| Compound | System | Method | Isotropic component of the boron-11 hyperfine interaction [MHz] | A_dip(¹¹B) (A∥ = A_iso + 2A_dip) [MHz] | Boron-11 quadrupole coupling constant (QCC) [MHz] | Voronoi spin population of the atom [electrons] |
|---|---|---|---|---|---|---|
| cubic BN | Mg–vacancy defect pair (Mg(B)–V(N)), charge -1, spin 1/2, about Cs symmetry, nucleus: B with 3 N at 1.52 to 1.61 Å, 2.75 Å from the atom with the most spin, mean of 2 alike | DD-PBE0 on HSE06 geometries | 47.4 | 5.86 | -0.74 | 0.080 |